Q: What does r²SCAN+rVV10//rev-vdW-DF2 give for atomic Cl adsorbed on Ni-terminated δ-Ni2Si(100) (axes b < a < c) precovered with 7.6 O per nm² (1.05 nm² cell) (remark: the same calculation in rev-vdW-DF2 missed its lab check on clean surfaces; the surface itself rearranges; the layer has a lower arrangement that the search missed; may include a further rebuilding of the surface)?
A: The adsorbate binding energy (negative = attractive) is -3.71 eV.

Task: estimate the HSE06 ΔSCF on r²SCAN+rVV10 geometries result for a C atom (in C2H6Al; bonded to 2 H, C and Al) of the adsorbed product of the step O-AlEt2* → O-AlHEt* + CH2=CH2 (earlier: AlEt3 monomer binds at O-H and loses Et as C2H6) on OH-terminated α-cristobalite SiO2(101) bearing 4.9 single Si–OH groups per square nanometer (areal coverage of 0.61 per square nanometer) (remark: its lab check passed, but had no case like this; the product may have lower forms).
Answer: binding energy Eb of the carbon 1s level with respect to the vacuum level of the surface without adsorbates (calibrated to one measured line) 288.91 eV

Task: estimate the LAK on r²SCAN geometries result for an O atom (bonded to 1 In and 3 Zn; 2.86 Å from the defect) at an O vacancy (charge +2; the missing O was bonded to 4 In; nearest metals In at 2.6 Å, In at 2.7 Å, In at 2.7 Å, In at 2.8 Å and Zn at 3.4 Å) in In-Zn-O in the amorphous phase (In:Zn at. ratio 1:1) (remark: such values missed their lab check; a learned potential made the glass; includes a lasting rearrangement of the glass).
Answer: ¹⁷O quadrupole coupling constant (C_Q) -3.93 MHz

Task: estimate the r²SCAN with semicore states result for an O atom (bonded to 3 Ga at 1.84 to 1.90 Å) in In-Ga-O in the amorphous phase (In:Ga at. ratio 1:2) (defect-free, melt-quenched sample 7) (remark: such values missed their lab check; a learned potential made the glass).
Answer: ¹⁷O quadrupole coupling constant (C_Q) 6.16 MHz

Q: What does r²SCAN on r²SCAN+rVV10 geometries give for a C atom (in C4H10Ga; bonded to 2 H, C and Ga; one of 2 alike) of reacted GaEt3 (split into C4H10Ga (on Al) and C2H5 (on Al)) on uncovered (111) face of aluminum (areal coverage of 0.91 per square nanometer) (remark: other products may be lower)?
A: The ground-state q_Bader(C) is -0.31 e, the final-state Bader charge of C, including the core-hole charge is -1.14 e and the screening electrons gained by the adsorbate with the core hole (Bader count, which overstates charge transfer) is 0.71.

Task: estimate the r²SCAN on HSE06 geometries result for Al on Hf's site next to F on O's site in HfZrO4 [Pc] (polar orthorhombic phase, Hf and Zr in alternate (001) planes, charge -1, spin 1/2, on the O site with 2 Hf and 1 Zr at a mean 2.11 Å, about C1 symmetry, nucleus: Zr with 6 O at 2.05 to 2.25 Å and 1 F at 2.56 Å, with the most spin) (remark: hardly checked against measurements for such a metal; the orbital term is left out, and may be large; the isotropic part lacks core polarization; in a test radical the isotropic part was over 25% off the all-electron value).
Answer: Zr-91 spin-dipolar hyperfine constant A_dip (A∥ = A_iso + 2A_dip) -13.7 MHz

Q: What does r²SCAN with semicore states give for a Ga atom (bonded to 4 O at 1.81 to 1.94 Å) in amorphous In-Ga oxide (In:Ga = 1:5) (defect-free, quenched sample 5) (remark: such values missed their lab check; a learned potential made the glass)?
A: The ⁷¹Ga NMR quadrupolar coupling parameter C_Q is 26.8 MHz.

Task: estimate the RPBE//r²SCAN+rVV10 result for the reaction HF(g) → HF(surface, split or whole) on rearranged configuration of a-Al2O3 with surface OH after HF adsorption at 3.6 molecules/nm² (simulation cell with a 1.11 nm² cross-section parallel to the surface) (remark: not checked against measurements; a rebuilt layer, which a real surface needn't reach; one patch of a glass that a learned potential made).
Answer: ΔEr averaged over the coverage interval starting at 1.8 nm⁻² and ending at this coverage -0.97 eV

Q: What does rev-vdW-DF2//r²SCAN+rVV10 give for the reaction H(surface) + 1/2 Cl2(g) → Cl(surface) + 1/2 H2(g) on diamond(100)-(2×1), with one H on each dimer atom, after replacing 1.0 H per nm² by Cl (1.01 nm² cell) (remark: r2SCAN+rVV10 missed its lab check on metals)?
A: The mean energy change of the reaction on going from zero to this coverage is -0.34 eV.

Task: estimate the r²SCAN result for polar Pca2₁ Hf0.5Zr0.5O2 containing Gd on 12.5% of cation sites together with compensating O-site vacancies on 3.12% of O sites (epitaxial constraint: polar phase (001), biaxial strain 0%, orientation of lowest energy for this phase, 1 SQS, Hf14Zr14Gd4O62) (remark: not checked against measurements).
Answer: energy above the polar Pca2_1 film 0.0 meV per formula unit

Q: What does LAK with a full core hole on r²SCAN geometries give for a hydroxyl's O at interstitial H (charge +1) in amorphous InGaZnO4 (remark: such values missed their lab check; a learned potential made the glass; some sites aren't minima in HSE06; some sites include a lasting rearrangement of the glass)?
A: The O K-edge XANES onset at 0.25 Mb (mean of the 12 sites with 1 In and 2 Zn nearest neighbours, broadened by 1 eV, energy scale aligned to the measured ZnO peak) is 533.71 eV, the site-averaged O K-edge XANES centroid (66 sites, range 528–548 eV, broadening 1 eV, aligned to the experimental ZnO peak) is 539.41 eV, the min E_centroid across 66 sites for O K-edge XAS (528–548 eV, 1 eV broadening, calibrated on the measured ZnO peak) is 538.92 eV, the centre of gravity of the oxygen K-edge X-ray absorption from 528 to 548 eV, with 1 eV broadening and the energy scale set by the measured ZnO peak, largest of 66 site values is 540.10 eV and the 1σ scatter in the centre of gravity of the oxygen K-edge absorption among 66 sites is 0.24 eV.

Q: What does DD-PBE0 on HSE06 geometries give for substitutional Ir on the Hf site (IrHf) in m-HfO2 (charge 0, spin 1/2, about C1 symmetry, nucleus: O with 1 Ir at 1.94 Å and 2 Hf at 2.06 to 2.16 Å, 1.94 Å from the atom with the most spin)?
A: The isotropic hyperfine parameter a for ¹⁷O is -6.87 MHz, the A_dip(¹⁷O) (A∥ = A_iso + 2A_dip) is -13.7 MHz, the ¹⁷O quadrupole coupling constant is -5.56 MHz and the N↑ − N↓ in the atom's Voronoi cell is 0.078 electrons.

Task: estimate the ωB97M-V//ωB97X-V result for gaseous RuH(OH)Cl4 (remark: a structure keeps a stray imaginary mode; spin-contaminated; a species has a lower, rearranged form).
Answer: ground-state spin multiplicity (2S+1) 3

Q: What does r²SCAN on r²SCAN+rVV10 geometries give for a surface W atom (bonded to 10 W, and to Cl of the adsorbate; 0.1 Å above the adsorbate-free surface's top heavy atom; one of 4 alike) beside intact adsorbed TaCl5 on bare W(110) (coverage 0.88 per nm²) (remark: partly dissociated, with a bond stretched by over 18%; at best metastable, as a reacted form is lower)?
A: The ground-state q_Bader(W) is 0.14 e and the final-state Bader charge of W, including the core-hole charge is -0.42 e.

Q: What does rev-vdW-DF2 give for an ordered monolayer of the phosphonic acid C6H2F5O3P (R-PO(OH)2 → RPO3H* + H*, R = pentafluorophenyl, H* on a surface anion) on unfunctionalized GaN(10-10) (coverage 4.06 molecules nm⁻², 2 per surface cell) (remark: this kind of calculation missed its lab check; protons moved, so the layer isn't quite the equation's product)?
A: The z_max(molecules) − z_max(uncoated surface), excluding H atoms is 8.1 Å.

Task: estimate the HSE06 on r²SCAN+rVV10 geometries result for rock salt-type AlN:Zn,Mo (25% Zn, 8.33% Mo, relative to all cations) (fully relaxed, single Al32Zn12Mo4N48 SQS) (remark: this method missed its lab check).
Answer: computed band gap Eg (counting any defect levels) 1.5 eV

Task: estimate the optB88-vdW on rev-vdW-DF2 geometries result for an ordered monolayer of the sulfonic acid C18H38O3S (R-SO3H → RSO3* + H*, R = octadecyl, H* on a surface anion) on pristine (110) surface of rutile SnO2 (remark: not checked against measurements; sensitive to the slab's thickness; a small difference, which magnifies errors).
Answer: reaction energy ΔEr per molecule inserted into the monolayer (from 2.33 to 3.11 molecules/nm², negative if downhill) -4.1 eV

Task: estimate the GGA-PBEsol result for the band of the umbrella of CH3 bonded to Si (3 modes per cell) at the reacting site after the step SiMe3(NMe2) → SiMe3* + NMe2* on pristine β-Ga2O3(010) (cell covering 1.4 square nanometres) (remark: not checked against measurements; the product may have lower forms).
Answer: out-of-plane IR intensity per cell 16 km/mol

Q: What does rev-vdW-DF2 give for outward diffusion of O at the Si/Ti-terminated TiSi(210) surface (axes b < c < a, the most weakly bound atom of an adsorbed layer of 10.3 O atoms/nm² (10 per cell), with the others left on the surface, from its most stable site 2.15 to 4.3 Å deep to that up to 2.15 Å deep) (remark: not checked against measurements)?
A: The overall energy barrier without zero-point correction is 0.66 eV, the ΔE_ZPE (transition state minus initial state) is 0.01 eV and the attempt frequency ν0 (T = 300 °C) is 4.3e+12 s⁻¹.

Task: estimate the harmonic transition-state theory on rev-vdW-DF2 result for the reaction Cu(dmap)2* → Cu(dmap)* + dmap* on Al-terminated θ-CuAl2(001) precovered with 16.4 H per nm² (1.83 nm² cell, dmap: 1-dimethylamino-2-propoxide) (remark: this method missed its lab check on clean surfaces' barriers; the surface itself rearranges; a bond is so stretched that an adsorbate may be little more than its pieces; the layer rearranges into a higher form than its reference, and a lower one may exist; an adsorbed state may be short-lived; it may split as it lands; may include a further rebuilding of the surface; may be too fast, as any rise to the separated fragments isn't counted).
Answer: log10 kf(200 °C) in s⁻¹ 11.9, log10 kf(300 °C) in s⁻¹ 12.1 and log10 kf(400 °C) in s⁻¹ 12.2

Task: estimate the r²SCAN+rVV10 result for the reaction O-H* + O-Mg(OH)* → (O)2Mg* + H2O (condensation; following O-H* + MgCp2 → O-Mg(C5H5)* + CpH and then O-Mg(C5H5)* + H2O → O-Mg(OH)* + CpH; the grafted Mg is bonded to one O and two OH of the surface) on hydroxylated MgO(111), with 13.1 bridging OH per nm² (0.91 nm² cell) (remark: not checked against measurements; other bonds change too; the saddle may be that of another motion).
Answer: effective activation barrier E_eff (maximum height of any state above any preceding state, desorption included) 2.38 eV

Q: What does HSE give for substitutional Pd on the Al site (PdAl) in AlGa7As8 [F-43m, No. 216] (alloy with an ordered atomic arrangement)?
A: The shortest Pd–As bond length, q = +1 is 2.42 Å, the Δr(Pd) from the lattice site, q = +1 is 0.05 Å, the shortest Pd–As bond length, q = 0 is 2.41 Å, the Δr(Pd) from the lattice site, q = 0 is 0.04 Å, the shortest Pd–As bond length, q = -1 is 2.44 Å and the Δr(Pd) from the lattice site, q = -1 is 0.06 Å.

Task: estimate the HSE result for a Ga vacancy near the Al2O3/In0.5Ga0.5As(001) (As-terminated) interface (in In0.5Ga0.5As, 8.4 Å off interface 2, lower face (001) of In0.5Ga0.5As terminated by As against Al2O3, bonded to 4 As) (remark: one site in one model; the defect moves or rebonds away from this site).
Answer: total spin moment in charge state +1 0.00 Bohr magnetons and shortest As-As distance across the vacancy in charge state +1 2.47 Å

Task: estimate the PBEsol on r²SCAN geometries result for Nb migration by the vacancy mechanism in RuSi [Pm-3m] (on Si's site, paired with a vacancy of Si, rich limits set by the pure elements or spontaneous vacancies, ignoring other compounds) (remark: the same calculation in r2SCAN missed its lab check; may not be converged with the cell's size; diffusion in real samples may be far faster).
Answer: Ea for diffusion, equilibrium cv, Ru-rich 3.76 eV and Ea for diffusion, equilibrium cv, Si-rich 4.69 eV